GeSbTe3 (R3m) / the bands' velocities (r2SCAN, with PBEsol's spin-orbit correction) / plasma energy in r2SCAN, with any correction for spin-orbit coupling 3.49 eV
Sc4Rh3Ir (I4/mmm) / the bands' velocities (r2SCAN, with PBEsol's spin-orbit correction) / plasma energy in r2SCAN, with any correction for spin-orbit coupling 3.57 eV
intermetallic LaInBi2 (P21/m), spin-orbit: if heavy / the bands' velocities (r2SCAN, with PBEsol's spin-orbit correction) / plasma energy in r2SCAN, with any correction for spin-orbit coupling 3.24 eV
thorium tetraboride (P4/mbm), spin-orbit: if heavy / the bands' velocities (r2SCAN, with PBEsol's spin-orbit correction) / plasma energy in r2SCAN, with any correction for spin-orbit coupling 4.87 eV
La2BiTe3 (P-4m2), spin-orbit: if heavy / the bands' velocities (r2SCAN, with PBEsol's spin-orbit correction) / plasma energy in r2SCAN, with any correction for spin-orbit coupling 4.08 eV
SiTeTi (P-3m1) / the bands' velocities (r2SCAN, with PBEsol's spin-orbit correction) / plasma energy in r2SCAN, with any correction for spin-orbit coupling 2.54 eV
strontium scandium telluride SrSc3Te6 (C2/m), spin-orbit: if heavy / the bands' velocities (r2SCAN, with PBEsol's spin-orbit correction) / plasma energy in r2SCAN, with any correction for spin-orbit coupling 2.04 eV
lanthanum iridium tin germanide La4Ir2Sn3Ge2 (C2/m) / the bands' velocities (r2SCAN, with PBEsol's spin-orbit correction) / plasma energy in r2SCAN, with any correction for spin-orbit coupling 2.44 eV
sodium scandium indium telluride Na2ScIn3Te6 (P-3m1) / the bands' velocities (r2SCAN, with PBEsol's spin-orbit correction) / plasma energy in r2SCAN, with any correction for spin-orbit coupling 2.60 eV
BiThTe (P4/nmm), spin-orbit: if heavy / the bands' velocities (r2SCAN, with PBEsol's spin-orbit correction) / plasma energy in r2SCAN, with any correction for spin-orbit coupling 3.78 eV
intermetallic Mg3Ta3Pd4 (P4/mmm), spin-orbit: if heavy / the bands' velocities (r2SCAN, with PBEsol's spin-orbit correction) / plasma energy in r2SCAN, with any correction for spin-orbit coupling 4.47 eV
TaVMo2 (Fm-3m), spin-orbit: if heavy / the bands' velocities (r2SCAN, with PBEsol's spin-orbit correction) / plasma energy in r2SCAN, with any correction for spin-orbit coupling 7.57 eV
intermetallic Ta2Mo3 (I4/mmm), spin-orbit: if heavy / the bands' velocities (r2SCAN, with PBEsol's spin-orbit correction) / plasma energy in r2SCAN, with any correction for spin-orbit coupling 6.84 eV
1T-silicon ditelluride (P-3m1) / the bands' velocities (r2SCAN, with PBEsol's spin-orbit correction) / plasma energy in r2SCAN, with any correction for spin-orbit coupling 3.14 eV
intermetallic CaLaPt (P4/mmm) / the bands' velocities (r2SCAN, with PBEsol's spin-orbit correction) / plasma energy in r2SCAN, with any correction for spin-orbit coupling 3.56 eV
AlB2-type Al2Th, spin-orbit: if heavy / the bands' velocities (r2SCAN, with PBEsol's spin-orbit correction) / plasma energy in r2SCAN, with any correction for spin-orbit coupling 1.80 eV